First-principles data

| compound | space group | functional | result |
|---|---|---|---|
| LiSc3Mg3Ga2 | P-62m, #189 | DFT (PBE) | ρ_calc 3.20 g/cm^3; energy above the lowest-energy combination of other phases 53 meV per atom; cohesive energy of the solid 2.92 eV atom⁻¹; Fermi-level density of states 0.63 per eV per atom |
| MgAlPS | Pmc21, #26 | DFT (r2SCAN) | ρ_calc 2.20 g/cm^3; cohesive energy of the solid 4.08 eV atom⁻¹ |